Simulation summary

B$_{2}$CoW$_{2}$ (Immm); r2SCAN meta-GGA; D(E$_{F}$) with spin-orbit interaction: 0.49 per eV per atom; atomization energy per atom with SOC: 6.85 eV atom⁻¹